Compound; Case; Theory; Remark; Result
4H-silicon carbide; pair made of carbon-site boron and carbon-site oxygen (B_{C}–O_{C}), 4H structure, net charge +1, on one carbon site having 4 silicon atoms 1.89 Å away and another having 4 between 1.88 and 1.90 Å away; r2SCAN; such values missed their lab check; "initial-state C 1s binding-energy shift from the perfect crystal (mean over 2 atoms 3.4 Å from the defect's centre) 0.65 eV; initial-state C 1s binding-energy shift from the perfect crystal (one atom 3.8 Å from the defect's centre) 0.57 eV; initial-state C 1s binding-energy shift from the perfect crystal (mean over 2 atoms 4.0 Å from the defect's centre) 0.64 eV; initial-state C 1s binding-energy shift from the perfect crystal (mean over 2 atoms 4.4 Å from the defect's centre) 0.55 eV"
cubic diamond (carbon); pair made of substitutional arsenic and the carbon self-interstitial (As_{C}–C_{i}), in the q = -1 charge state; r2SCAN; such values missed their lab check; "initial-state C 1s binding-energy shift from the perfect crystal (one atom 2.6 Å from the defect's centre) -2.03 eV; initial-state C 1s binding-energy shift from the perfect crystal (one atom 2.9 Å from the defect's centre) -1.55 eV; initial-state C 1s binding-energy shift from the perfect crystal (mean over 2 atoms 3.0 Å from the defect's centre) -0.96 eV; initial-state C 1s binding-energy shift from the perfect crystal (mean over 2 atoms 3.1 Å from the defect's centre) -1.12 eV"